First-principles data

With r2SCAN, we obtain for the (11-20) surface of ZrAuGa in P-6m2 (4.3 Å film) a work function of 4.4 eV. With TM, we obtain for a neutral tellurium vacancy (Vac<sub>Te</sub>) (next to 3 Zr) in a sheet of Te6 V1 Zr2 (supercell size: 27 atoms) (remark: doubtful) a work function of 4.7 eV.